DFT results

At the r2SCAN+rVV10 level, isolated Fe(ads) at step B (triangular microfacet) of Cu(111) shows a distance to the nearest Cu atom (at the step's foot) of 2.39 Å, a Bader charge (at the step's foot) of 0.39 e and a magnitude of its Hirshfeld spin moment (at the step's foot) of 3.36 μB.